r2SCAN ΔSCF on r2SCAN+rVV10 geometries predicts that an N atom (in C2H6N; bonded to 2 C, and to Hf of the surface; N-C 1.47 Å, N-surface Hf 2.14 Å) of the adsorbed product of the step Hf(NMe2)3* → Hf(NMe2)2* + NMe2* (earlier: Hf(NMe2)4 dissociates at its bond to NMe2) on bare monoclinic-phase HfO2 (-111) substrate (coverage 0.76 per nm²) (remark: its lab check passed, but had no case like this; the product may have lower forms) has a N 1s core-level binding energy (CLBE, from the surface's pre-adsorption vacuum level, aligned to one measured peak) of 402.99 eV.
r2SCAN ΔSCF on r2SCAN+rVV10 geometries gives an N atom (in C6H16HfN2; bonded to 2 C and Hf, and to Ga of the surface) of the adsorbed product of the step O-H* + O-Hf(NEtMe)3* → (O)2Hf(NEtMe)2* + HNEtMe (earlier: Hf(NEtMe)4 binds at O-H and loses NEtMe as HNEtMe) on amorphous InGaZnO4 with 6.9 OH groups/nm² (coverage 0.86 per nm²) (remark: its lab check passed, but had no case like this; one small patch, and a learned potential made the glass; the surface is metastable, as it has a lower form; the product may have lower forms) a N 1s core-level binding energy (CLBE, from the surface's pre-adsorption vacuum level, aligned to one measured peak) of 403.81 eV.
PBEsol ΔSCF on r2SCAN+rVV10 geometries gives an N atom (in C4H13N2Si; bonded to 2 C and Si, and to Ti of the surface) of the adsorbed product of the step SiH(NMe2)3 → SiH(NMe2)2* + NMe2* on clean (100)-oriented TiN surface (coverage 0.86 per nm²) (remark: its lab check passed, but had no case like this; the program warned about the relaxation's electronic state; the product may have lower forms; the hole is probably overscreened in this small cell) a BE(N 1s) relative to the Fermi edge with single-line experimental calibration of 399.34 eV and a N 1s CLS relative to the substrate component of 1.90 eV.
r2SCAN ΔSCF on r2SCAN+rVV10 geometries predicts that an N atom (in C2H8NSi; bonded to H, C and Si; accepting an H bond from O) of the adsorbed product of the step O-SiH2(NEt2)* → O-SiH2(NHEt)* + CH2=CH2 (earlier: SiH2(NEt2)2 binds at O-H and loses NEt2 as HNEt2) on amorphous SiO2 with 4.1 OH per nm² (coverage 0.69 per nm²) (remark: its lab check passed, but had no case like this; one small patch, and a learned potential made the glass; the surface is metastable, as it has a lower form; the product may have lower forms) has a N 1s core-level binding energy (CLBE, from the surface's pre-adsorption vacuum level, aligned to one measured peak) of 404.50 eV.